Q: What does PBEsol give for a neutral Sb vacancy (site 3 of 7) in InGa6Sb7 (space group P1) (28-atom cell)?
A: The mean outward relaxation of the nearest neighbours around the defect is -0.310 Å and the maximum displacement of a host atom from its unrelaxed position is 0.912 Å.

Task: estimate the HSE06 result for a neutral vacant Te site (Va(Te)) (next to 4 Ge and 2 Sn) in monoclinic ordered Sn0.25Ge0.75Se0.25Te0.75 (space group #8) (48-atom cell).
Answer: mean outward relaxation of the nearest neighbours around the defect -0.041 Å and maximum displacement of a host atom from its unrelaxed position 0.457 Å

Q: What does r2SCAN give for a neutral vacant Pd site (Va(Pd)) in tetragonal SrMg4Pd2 (space group #136) (28-atom cell)?
A: The mean outward relaxation of the nearest neighbours around the defect is 0.064 Å and the maximum displacement of a host atom from its unrelaxed position is 0.152 Å.

Task: estimate the r2SCAN result for a neutral Ga vacancy (9-fold site) in Sc3IrGa5 (space group P31m) (27-atom cell).
Answer: mean outward relaxation of the nearest neighbours around the defect -0.010 Å and maximum displacement of a host atom from its unrelaxed position 0.055 Å

Task: estimate the r²SCAN+rVV10 result for a neutral vacant S site (Va(S)) (next to 3 Mn) in monoclinic TaMn2S6 (space group #12) (27-atom cell).
Answer: mean outward relaxation of the nearest neighbours around the defect 0.133 Å and maximum displacement of a host atom from its unrelaxed position 0.149 Å

Q: What does r2SCAN give for a neutral vacant Si site (Va(Si)) (6-fold site) in orthorhombic MgScPt4Si2 (space group #38) (24-atom cell)?
A: The mean outward relaxation of the nearest neighbours around the defect is 0.123 Å and the maximum displacement of a host atom from its unrelaxed position is 0.754 Å.

Task: estimate the r2SCAN result for a neutral Cd-on-Hg antisite (Cd(Hg)) in orthorhombic ordered Mg0.25Cd0.5Hg0.25Se (space group #25) (32-atom cell).
Answer: mean outward relaxation of the nearest neighbours around the defect -0.021 Å and maximum displacement of a host atom from its unrelaxed position 0.023 Å

Q: What does r²SCAN+D3(BJ) give for a neutral I vacancy (next to 1 Zr) in CuZrI6 (space group C2) (32-atom cell)?
A: The mean outward relaxation of the nearest neighbours around the defect is 0.671 Å and the maximum displacement of a host atom from its unrelaxed position is 0.679 Å.

Task: estimate the r2SCAN result for a neutral Hf vacancy in HfTiO4 (space group P21) (24-atom cell).
Answer: mean outward relaxation of the nearest neighbours around the defect 0.298 Å and maximum displacement of a host atom from its unrelaxed position 1.029 Å

Task: estimate the r2SCAN result for a neutral Ga-on-Al antisite in InGa2AlAs4 (space group I-4) (32-atom cell).
Answer: mean outward relaxation of the nearest neighbours around the defect 0.003 Å and maximum displacement of a host atom from its unrelaxed position 0.006 Å

Task: estimate the HSE06 result for a neutral vacant O site (Va(O)) (2-fold site) in monoclinic K2MoO3S (space group #12) (28-atom cell).
Answer: mean outward relaxation of the nearest neighbours around the defect 0.281 Å and maximum displacement of a host atom from its unrelaxed position 0.284 Å

Task: estimate the r2SCAN result for a neutral Cd-on-Hg antisite (Cd(Hg)) in triclinic ordered Cd0.25Hg0.25Zn0.5Se (space group #1) (32-atom cell).
Answer: mean outward relaxation of the nearest neighbours around the defect -0.018 Å and maximum displacement of a host atom from its unrelaxed position 0.037 Å

Task: estimate the r2SCAN result for a neutral Zn vacancy in Sc4IrCu2Zn (space group R-3m) (32-atom cell).
Answer: mean outward relaxation of the nearest neighbours around the defect 0.010 Å and maximum displacement of a host atom from its unrelaxed position 0.109 Å

Q: What does r2SCAN give for a neutral vacant Au site (Va(Au)) (site 2 of 3) in tetragonal Sr2Au4ZnGe3 (space group #115) (30-atom cell)?
A: The mean outward relaxation of the nearest neighbours around the defect is 0.004 Å and the maximum displacement of a host atom from its unrelaxed position is 0.157 Å.

Q: What does r²SCAN+rVV10 give for a neutral O vacancy in WTlOBr4 (space group C2/m) (28-atom cell)?
A: The mean outward relaxation of the nearest neighbours around the defect is 0.192 Å and the maximum displacement of a host atom from its unrelaxed position is 0.356 Å.

Task: estimate the r2SCAN result for a neutral Ni-on-Al antisite (Ni(Al)) in tetragonal Zr2Ir2NiCuAl2 (space group #115) (32-atom cell).
Answer: mean outward relaxation of the nearest neighbours around the defect 0.056 Å and maximum displacement of a host atom from its unrelaxed position 0.119 Å

Task: estimate the r2SCAN result for a neutral Hg-on-Se antisite (Hg(Se)) (site 5 of 7) in triclinic Cd5Hg2Se7 (space group #1) (28-atom cell).
Answer: mean outward relaxation of the nearest neighbours around the defect 0.090 Å and maximum displacement of a host atom from its unrelaxed position 0.813 Å

Task: estimate the r2SCAN result for a neutral O vacancy in Sr2TiAlO6 (space group Fm-3m) (40-atom cell).
Answer: mean outward relaxation of the nearest neighbours around the defect 0.149 Å and maximum displacement of a host atom from its unrelaxed position 0.158 Å

Q: What does r2SCAN give for a neutral In vacancy (site 4 of 5) in ScIn5N6 (space group P3m1) (36-atom cell)?
A: The mean outward relaxation of the nearest neighbours around the defect is 0.271 Å and the maximum displacement of a host atom from its unrelaxed position is 0.277 Å.

Task: estimate the r2SCAN result for a neutral S vacancy (next to 3 Cd and 1 Mg) in MgCd6ZnS8 (space group P-42m) (32-atom cell).
Answer: mean outward relaxation of the nearest neighbours around the defect -0.256 Å and maximum displacement of a host atom from its unrelaxed position 0.709 Å

Task: estimate the r²SCAN+rVV10 result for a neutral Se-on-Pt antisite (Se(Pt)) (next to 6 S) in trigonal PtSSe (space group #156) (36-atom cell).
Answer: mean outward relaxation of the nearest neighbours around the defect 0.138 Å and maximum displacement of a host atom from its unrelaxed position 0.154 Å

Task: estimate the PBEsol result for a neutral Cu vacancy in CoNi2CuAl4 (space group P4mm) (32-atom cell).
Answer: mean outward relaxation of the nearest neighbours around the defect -0.037 Å and maximum displacement of a host atom from its unrelaxed position 0.076 Å

Q: What does r2SCAN give for a neutral Ta-on-Ag antisite (Ta(Ag)) (next to 6 Ag, 2 Al and 4 Ti) in tetragonal Ti2TaAg3Al6 (space group #107) (48-atom cell)?
A: The mean outward relaxation of the nearest neighbours around the defect is 0.004 Å and the maximum displacement of a host atom from its unrelaxed position is 0.058 Å.

Q: What does r2SCAN give for a neutral vacant Pt site (Va(Pt)) in tetragonal Sc2Pt2In (space group #127) (30-atom cell)?
A: The mean outward relaxation of the nearest neighbours around the defect is -0.013 Å and the maximum displacement of a host atom from its unrelaxed position is 0.149 Å.

Q: What does r²SCAN+D3(BJ) give for a neutral vacant Se site (Va(Se)) (site 2 of 2) in monoclinic Se2S (space group #4) (48-atom cell)?
A: The mean outward relaxation of the nearest neighbours around the defect is -0.542 Å and the maximum displacement of a host atom from its unrelaxed position is 0.656 Å.

Task: estimate the HSE06 result for a neutral Ga-on-N antisite (Ga(N)) in tetragonal ordered In0.25Ga0.25Al0.5N (space group #121) (40-atom cell).
Answer: mean outward relaxation of the nearest neighbours around the defect 0.254 Å and maximum displacement of a host atom from its unrelaxed position 0.584 Å

Task: estimate the HSE06 result for a neutral Sn-on-Mg antisite (Sn(Mg)) (site 1 of 2) in monoclinic Mg2SnZnO4 (space group #6) (32-atom cell).
Answer: mean outward relaxation of the nearest neighbours around the defect 0.233 Å and maximum displacement of a host atom from its unrelaxed position 0.359 Å

Task: estimate the r2SCAN result for a neutral vacant Al site (Va(Al)) (next to 9 Al and 3 Cu) in rhombohedral Cu2Al5 (space group #166) (49-atom cell).
Answer: mean outward relaxation of the nearest neighbours around the defect -0.026 Å and maximum displacement of a host atom from its unrelaxed position 0.056 Å

Task: estimate the r²SCAN+rVV10 result for a neutral vacant Mn site (Va(Mn)) in monoclinic Mn2SCl2 (space group #12) (30-atom cell).
Answer: mean outward relaxation of the nearest neighbours around the defect 0.092 Å and maximum displacement of a host atom from its unrelaxed position 0.288 Å

Task: estimate the r2SCAN result for a neutral vacant Zr site (Va(Zr)) in tetragonal HfZr4C4 (space group #87) (36-atom cell).
Answer: mean outward relaxation of the nearest neighbours around the defect 0.130 Å and maximum displacement of a host atom from its unrelaxed position 0.167 Å

Task: estimate the r2SCAN result for a neutral Sc-on-Zr antisite (Sc(Zr)) in tetragonal ScZr2InN (space group #123) (30-atom cell).
Answer: mean outward relaxation of the nearest neighbours around the defect -0.062 Å and maximum displacement of a host atom from its unrelaxed position 0.071 Å

Task: estimate the r2SCAN result for a neutral vacant In site (Va(In)) (site 5 of 6) in monoclinic In6GaNAs6 (space group #8) (42-atom cell).
Answer: mean outward relaxation of the nearest neighbours around the defect -0.361 Å and maximum displacement of a host atom from its unrelaxed position 0.383 Å